{"compound": "wurtzite GaN", "space_group": "P63mc", "system": "Ge on Ga's site next to a vacancy of Ga, charge 0, spin 1, about C1 symmetry, nucleus: Ga with 4 N at 1.92 to 1.95 Å, 1.92 Å from the atom with the most spin, the higher in isotropic coupling's size of 2 such", "method": "r²SCAN on HSE06 geometries", "remark": "the isotropic part lacks core polarization; in a test radical the isotropic part was over 25% off the all-electron value", "⁶⁹Ga isotropic hyperfine coupling [MHz]": -52.8, "axial hyperfine coupling constant b of ⁶⁹Ga (with A∥ = a + 2b) [MHz]": 0.49}